Computed values

Compound  Case  Functional  Remark  Result
sphalerite (zinc sulphide)  vacant Zn site (Va_Zn), overall spin moment 1 μB when the defect charge is +1, 0 μB when it is 0  DD-r2SCAN  from an extrapolated curve; such values missed their lab check  relaxation energy in charge state +1, from the equilibrium geometry of charge state 0 0.35 eV; Huang-Rhys parameter for charge state +1, from the relaxed geometry of charge state 0 19
amorphous oxide of In and Zn in the atomic ratio 5:1  O atom (bonded to 4 In; 3.31 Å from the defect) at interstitial H (charge +1; as a hydroxyl; nearest metals In at 2.6 Å, In at 2.7 Å, In at 2.8 Å, In at 2.9 Å and In at 3.0 Å)  LAK on r2SCAN geometries  such values missed their lab check; a learned potential made the glass; the sign means little, as η is near 1  ¹⁷O quadrupole coupling constant (C_Q) 2.19 MHz